the aqueous cleavage of the Si-N bond of Si(NH2)F2-N(SiH3)2 (a cluster model of silicon nitride) by H3PO4, 3 further explicit waters, etchant at 1 mol/L, associative path | PBE0-D3(BJ)/SMD//B3LYP-D4 (remark: this method missed its lab check; the change with temperature is unreliable; ωB97M-V's Si-N barriers are far below those from measured etch rates) | log10 k (Eyring, per bond, k in s⁻¹, 80 °C, 1 M etchant): 5.5 | log10 k (Eyring, per bond, k in s⁻¹, 160 °C, 1 M etchant): 4.8
(111)-oriented polar orthorhombic Hf0.5Zr0.5O2 (space group Pca2_1) between short-circuited (0001)-oriented ruthenium electrodes, 6 cation planes thick, ordered alloy, hcp Ru strained to fit the film, abrupt single-domain model, polarization counted from cubic fluorite, with 1/2 O added for each outermost cation at its top interface | PBEsol on r2SCAN+rVV10 geometries (remark: not checked against measurements; such voltages were far off in lab checks, mostly with the wrong sign) | built-in potential difference at zero D field (electron SBH, top minus bottom): 0.33 V
Ta at the Σ13 (431)[-111] symmetric tilt grain boundary in bcc Mo, substituting for Mo, 3.95 solute atoms per nm² | PBEsol + Landauer transport (remark: the same calculation in r2SCAN missed its lab check on pure metals' clean boundaries; may not be converged) | solute-induced increase in specific grain boundary resistance: -0.002 fΩ m² | area-normalized resistance: 0.768 fΩ m² | mean electron reflection probability: 48.5 % | ballistic Landauer conductance per unit area: 0.6309 ×10¹⁵ S/m²
a 5-atom Co cluster on Cu(100), lowest form found, unreacted with the surface | r2SCAN+rVV10 (remark: this method missed its lab check) | Eb/n relative to isolated adatoms (positive = attractive): 0.46 eV | dissociation energy for loss of one atom as an isolated adatom: 0.53 eV | Eb/n relative to isolated gas-phase atoms (positive = bound): 3.87 eV | dissociation energy into adsorbed 3-atom and 2-atom clusters: 0.90 eV
bare monoclinic HfO2(-111), etch step CF3I(g) → CF3 (on 1 Hf and 1 O) + I (on 2 Hf) (CF3I breaking its C-I bond), 1.31 nm² cell | transition-state theory on HSE06-D3(BJ)//r2SCAN+rVV10 (remark: not checked against measurements) | log10 of the gas-surface reaction rate per open site in s⁻¹ at 1 Torr and 25 °C, gas phase as the initial state: -21.6 | log10 of the gas-surface reaction rate per open site in s⁻¹ at 1 Torr and 250 °C, gas phase as the initial state: -11.8 | log10 of the gas-surface reaction rate per open site in s⁻¹ at 1 Torr and 600 °C, gas phase as the initial state: -6.4 | log10(k/s⁻¹) from the adsorbed state at 25 °C: -21.6 | log10(k/s⁻¹) from the adsorbed state at 250 °C: -6.8 | log10(k/s⁻¹) from the adsorbed state at 600 °C: 1.0
amorphous InGaZnO4, O atom (bonded to 2 In and 2 Zn; 3.79 Å from the defect) at an O vacancy (charge +2; the missing O was bonded to 1 In and 2 Zn; nearest metals In at 2.2 Å, Zn at 2.4 Å, Zn at 2.5 Å, Ga at 2.7 Å and Ga at 2.8 Å) | r2SCAN (remark: not checked against measurements; a learned potential made the glass; without the cell's charged background, about 0.2 eV higher per unit of positive charge; with the core hole its sign may differ) | ΔEB(O 1s, initial state) with respect to the pristine-film O average: -0.44 eV | O 1s binding energy shift in the initial-state approximation, relative to the same atom without the defect: -0.16 eV
fluorine-terminated rutile SnO2(110) at 9.3 F nm⁻², reaction Sn* + 4 F* + 3 SiCl4(g) → Sn vacancy + SnFCl3(g) + 3 SiFCl3(g) at a top Sn atom (originally bonded to 5 O and 1 F), cell area 1.29 nm² | ωB97M-V//r2SCAN+rVV10 (remark: r2SCAN+rVV10 missed its lab check on which materials etch; sensitive to the slab's thickness) | net reaction energy per atom removed: 3.20 eV
perovskite SrTiO3 with 1 Ba for Sr in 4 formula units, (001) film clamped to the lattice of LaNiO3, space group Cmm2, pseudocubic axes a ≤ b | PBEsol (remark: the same calculation in PBEsol on the r2SCAN+rVV10 structure missed its lab check; for one orientation of the dopants) | ε∞,aa: 6.18 | bb component of the electronic dielectric tensor: 6.11 | ε∞ (E ∥ c): 5.33
amorphous TiO2 with 4.1 OH per nm², reaction O-H* + HfCl4 → O-HfCl3* + HCl at a full inhibitor layer of acetylacetone (enol) (bound by Hacac + OH* → C5H7O2* + H2O; 2.0 per nm²), 1.46 nm² cell, gas at 10 Pa | transition-state theory on r2SCAN+rVV10 (remark: not checked against measurements; one patch of a glass that a learned potential made; with estimated vibrations) | activation energy of the reaction from the adsorbed state, from the local Arrhenius slope at 250 °C: 0.77 eV | log10 A (s⁻¹), reaction from the adsorbed state, 250 °C: 13.1 | lg(k/s⁻¹) for the reaction starting from the adsorbed state, 250 °C: 5.7 | log10 of the back-reaction rate constant in s⁻¹ at 250 °C: 9.1 | Ea,des of the gaseous product at 250 °C (Arrhenius): 0.42 eV | log10 of the pre-exponential of the product desorption step in s⁻¹ at 250 °C: 15.8
gas-phase abstraction Al(CH3CH(CH3)O)(CH3)2 + CH3 → Al(CH3CH(CH3)O)(CH2)(CH3) + CH4 | ωB97M-V//ωB97X-D3(BJ) | Eckart tunnelling factor κ at 100 °C for the highest TS: 9.2 | Eckart tunnelling factor κ at 200 °C for the highest TS: 3.6 | Eckart tunnelling factor κ at 300 °C for the highest TS: 2.3 | Eckart tunnelling factor κ at 400 °C for the highest TS: 1.8
Al_Zr–V_O pair at the 180° domain wall lying in the (010) plane of the polar o-phase (Pca2₁) of ZrO2, no sign change of the tetragonal X2⁻ mode, polar layers in register, net charge +1, defect at fractional positions (0, 0, 0) and (-0.25, -0.25, 0.25) of the nonpolar parent, O site with CN = 3, wall area 54 Å² per defect, wall migration by the shift-inside path (O stays in its cation tetrahedron) | HSE06 on r2SCAN+rVV10 geometries (remark: not checked against measurements; the wall slides freely from some places; no true barrier, as the top lies below an end in this method; uncorrected for its images' field, which can attract the wall) | energy barrier for the domain wall to step through the defect in the easier direction: -0.010 eV | Ea for the wall step through the defect, harder direction: 0.391 eV
CoCl_ad → Co_ad + Cl_ad on CoAl (110) (Al/Co termination) | harmonic transition-state theory on rev-vdW-DF2 (remark: this method missed its lab check on barriers; the program warned about an electronic state) | log10 k_fwd (s⁻¹) at 200 °C: 7.5 | log10 k_fwd (s⁻¹) at 300 °C: 8.4 | log10 k_fwd (s⁻¹) at 400 °C: 8.9 | log10 kb (s⁻¹ per site, unit coverages) at 300 °C: 8.6
SiO2(101) (α-cristobalite, single SiOH: 4.9 nm⁻²), Hf atom (bonded to 4 I, and to O of the surface) of intact adsorbed HfI4, θ = 0.61 nm⁻² | r2SCAN+rVV10 | smallest bond length d(Hf–I): 2.68 angstrom | maximum bond distance r_max(Hf–I): 2.78 angstrom | interatomic distance of the Hf-O bond (adsorbate to substrate): 2.28 angstrom | vertical distance above the highest heavy atom of the adsorbate-free surface: 2.2 angstrom
3C-CSi (F-43m), iron atom occupying a silicon lattice site, defect conc. 1E20/cm³, charge 0 | PBEsol (partly with r2SCAN force constants) + T-matrix and Boltzmann transport (remark: the same calculation in r2SCAN missed its lab check; may not be converged in the phonon mesh; from a small supercell, whose images affect the defect strongly) | κL (300 K, defect mass perturbation only): 305 W/m-K | κ_lat at 300 K with the defect modeled as a pure force-constant perturbation: 373 W/m-K
wurtzite ZnO with Mg on 50% of the cation sites, (0001) film at -1% biaxial strain, one quasi-random Zn24Mg24O48 cell, uniform polarization reversal through the layered hexagonal structure | r2SCAN (remark: the same calculation in r2SCAN+rVV10 missed its lab check; real films switch at far lower fields) | intrinsic coercive field for forward switching, from the steepest slope of the energy path: 27.3 MV/cm | intrinsic coercive field from the maximum slope of the switching path, backward: 27.2 MV/cm
reaction Ru(EtCp)(dmpd)(g) + 28 O3(g) → Ru(s) + 14 CO2(g) + 10 H2(g) + 28 O2(g), dmpd: 2,4-dimethylpentadienyl | r2SCAN+rVV10//rev-vdW-DF2 (remark: this method missed its lab check, putting depositions too far uphill) | reaction energy (electronic): -103.33 eV | free energy of reaction, ΔGr, at 200 °C and a partial pressure of 1 bar for each gas: -119.52 eV | free energy of reaction, ΔGr, at 300 °C and a partial pressure of 1 bar for each gas: -122.62 eV | free energy of reaction, ΔGr, at 400 °C and a partial pressure of 1 bar for each gas: -125.69 eV
(110) face of silicon capped with chlorine atoms, reaction GeH4(g) + Cl* → GeH3* + HCl(g) (exchange with a surface group; the two bonds swap partners) at a surface Si atom, surface supercell of 1.25 nm² | r2SCAN+rVV10 (remark: includes the strain of a crowded layer) | ZPE(TS) − ZPE(adsorbed state): -0.05 eV | zero-point vibrational energy (ZPVE) correction to the TS energy, relative to the separated reactants: -0.03 eV | ZPE shift of the initial-state adsorption energy (before reaction): 0.02 eV | ZPE contribution to the overall reaction energy, with reactants and products both at infinite separation: -0.01 eV
Cu2Al3 (P-3m1), Cu vacancy | r2SCAN + transition-state theory with r2SCAN vibrations (remark: this method missed its lab check on diffusion in compounds; a lower path may exist) | log₁₀(Dd / cm² s⁻¹) of the defect itself at 300 °C, perpendicular to the c axis: -16.1
gas-phase dissociation Si(iPr)Cl3⁻ → SiCl3 + iPr⁻ | ωB97M-V//ωB97X-D3(BJ) (remark: not checked against measurements) | dissociation energy D_0: 4.33 eV
amorphous In-Ga-Zn oxide (In:Ga:Zn = 1:1:4), O atom (bonded to 1 Ga and 3 Zn; 3.97 Å from the defect) at interstitial H (charge +1; as a hydroxyl; nearest metals Zn at 2.3 Å, Zn at 2.4 Å, Zn at 2.4 Å, In at 2.5 Å and Zn at 2.6 Å) | r2SCAN (remark: such values missed their lab check; a learned potential made the glass; includes a lasting rearrangement of the glass) | ¹⁷O quadrupole coupling constant (C_Q): 2.12 MHz | quadrupole asymmetry parameter η: 0.74
subsurface interstitial C under the Rh(110) surface, 1.6 C atoms/nm², most stable site 2.15 to 4.3 Å deep | rev-vdW-DF2 (remark: this method missed its lab check on pure metals) | E_abs (C reference: CH4(g) − 2 H2(g), exothermic if < 0): 2.12 eV | energy relative to the adsorbed state C*: 1.00 eV
polar dissociation of an isolated CF3OCHF2 molecule to CF3OCHF⁺ and F⁻ by electron impact, parent molecule: difluoromethyl trifluoromethyl ether | r2SCAN-D4//ωB97X-D3(BJ) (remark: not checked against measurements) | reaction threshold energy from thermochemistry at 0 K: 9.76 eV
freestanding 6-cation-layer (-201) slab cleaved from bulk C2/m β-Ga2O3, 2×1 slab with HF adsorbed on both sides, 2 per 45 Å² on each, indexed to a 12.2 × 3.0 × 5.8 Å cell | r2SCAN+rVV10 (remark: not checked against measurements) | average bond length d_avg between surface OH and its 2 coordinating cations: 2.00 angstrom | mean net Bader charge of OH bridging 2 cations at the surface: -0.64 e | average bond length d_avg between surface OH and its 3 coordinating cations: 2.06 angstrom | mean net Bader charge of OH bridging 3 cations at the surface: -0.65 e
clean GaN(10-10), band of the torsion of OH bonded to Ga (one mode per cell) at the reacting site after the step H2O(g) → OH* + H* (at two bonded surface atoms (bare Ga and bare N)), simulation cell of 1.3 nm² | r2SCAN+rVV10 (remark: not checked against measurements; the product may have lower forms) | per-cell infrared absorption intensity for light polarized normal to the surface: 0.0 km/mol
gas-phase dissociative ionization e⁻ + Si(OMe)2(OtBu) → Si(OMe)2⁺ + OtBu + 2 e⁻ | r2SCAN-D4//ωB97X-D3(BJ) (remark: not checked against measurements) | reaction threshold energy from thermochemistry at 0 K: 11.26 eV
one Au atom on free-standing graphene with a divacancy whose 4 rim atoms are replaced by O, where it lands | r2SCAN+rVV10 | net Bader charge of Au: -0.16 e | nearest-neighbour Au–C distance: 2.11 angstrom
bond cleavage in adsorbed SiIN(C(CH3)(NCH(CH3)2))(CH(CH3)2) yielding the adsorbates iPr-amd and SiI on silicon-terminated CoSi2(111), iPr-amd: N,N'-diisopropylacetamidinate | r2SCAN+rVV10//rev-vdW-DF2 (remark: the same calculation in rev-vdW-DF2 missed its lab check) | ETS − EIS, with the adsorbed reactant as initial state: 1.40 eV
tetragonal ZrO2 (P42/nmc) in which yttrium takes 12.5% of the metal sites by successively filling neighboring metal planes normal to the polar phase's c axis and is compensated by vacancies at 3.12% of the oxygen positions, Zr28Y4O62 cell at its equilibrium lattice parameters | PBEsol (remark: the same calculation in r2SCAN+rVV10 missed its lab check; the polar phase is strongly distorted) | energy relative to the polar orthorhombic Pca2_1 phase: -31.8 meV per formula unit
gas-phase dissociation SiCl3(NMe2) → SiCl2(NMe2) + Cl | PBE0-D3(BJ)//ωB97X-D3(BJ) (remark: not checked against measurements) | bond dissociation energy (BDE) at 0 K: 4.61 eV
silicon-doped wurtzite AlN (18.8% of the cation sites) with 6.25% compensating cation vacancies, cell and ions relaxed to zero stress, single Al36Si9N48 SQS cell | LDA (remark: the same calculation in r2SCAN+rVV10 missed its lab check) | thickness-mode electromechanical coupling coefficient kt²: 8.3 %
polar orthorhombic (Pca21) ZrO2 with Yb on 18.8% of the cation sites and compensating vacancies on 4.69% of the O sites, stress-free, one quasi-random Zr26Yb6O61 cell, single domain, axis 1 the long one and 3 along the polarization as counted from fluorite | r2SCAN+rVV10 (remark: the polar phase is strongly distorted) | clamped-ion elastic stiffness C33: 424 GPa
the aqueous oxidation of the Si-H bond of SiH(SiH3)2-H (a cluster model of silicon) by HO2⁻, 1 further explicit water, etchant at 1 mol/L, multistep oxidation | PBE0-D3(BJ)/SMD//B3LYP-D4 (remark: this method missed its lab check; with so few waters the separated reactants lie too high, so the etchant seems too reactive) | ΔG‡(25 °C, largest rise from reactants or any earlier minimum): 55.4 kJ/mol | log10 k (Eyring, per bond, k in s⁻¹, 25 °C, 1 M etchant): 3.1